SrAg2ZnGa (space group Imm2) / r²SCAN / perceptual lightness L*: 89 / a*: -2 / CIE 1976 b* coordinate: 3 / C* (CIELAB color): 4
Bi$_{4}$InMg$_{5}$ (space group C2/m) / r2SCAN+rVV10 / perceptual lightness L*: 78 / a*: 0.00 / CIE 1976 b* coordinate: 0.00 / C* (CIELAB color): 0.00
Os$_{2}$Zr$_{4}$N (space group Fd-3m) / r²SCAN / perceptual lightness L*: 80 / a*: -2 / CIE 1976 b* coordinate: 4 / C* (CIELAB color): 5
AlPtNi$_{2}$ (space group P4/mmm) / r²SCAN / perceptual lightness L*: 84 / a*: -1 / CIE 1976 b* coordinate: 2 / C* (CIELAB color): 2
AlSr$_{2}$Si$_{3}$ (space group Imm2) / r²SCAN / perceptual lightness L*: 69 / a*: 1 / CIE 1976 b* coordinate: 4 / C* (CIELAB color): 4
RhTl$_{3}$O$_{6}$ (space group R-3) / r²SCAN / perceptual lightness L*: 63 / a*: -1 / CIE 1976 b* coordinate: 6 / C* (CIELAB color): 6
TbRuB2 (space group Pnma) / r²SCAN / perceptual lightness L*: 76 / a*: 0.00 / CIE 1976 b* coordinate: 8 / C* (CIELAB color): 8
InMg$_{2}$Y (space group P4/mmm) / r²SCAN / perceptual lightness L*: 78 / a*: -1 / CIE 1976 b* coordinate: -2 / C* (CIELAB color): 2
AlZnAg$_{2}$ (space group P4/mmm) / r²SCAN / perceptual lightness L*: 85 / a*: 0.00 / CIE 1976 b* coordinate: -1 / C* (CIELAB color): 1
MgRuPtAl (space group F-43m) / r²SCAN / perceptual lightness L*: 78 / a*: -1 / CIE 1976 b* coordinate: 9 / C* (CIELAB color): 9
Zn$_{2}$Ni$_{4}$Sr$_{3}$ (space group C2/m) / r²SCAN / perceptual lightness L*: 78 / a*: 0.00 / CIE 1976 b* coordinate: 2 / C* (CIELAB color): 2
Ba3Pt2Zn2As4 (space group P-3m1) / r2SCAN+rVV10 / perceptual lightness L*: 65 / a*: 3 / CIE 1976 b* coordinate: 5 / C* (CIELAB color): 6